SrMoF6 (P312) (+0.8% biaxial strain in the (11-20) plane) was studied in N12-SX, where its magnetization M equals 0.2 Bohr magnetons per atom.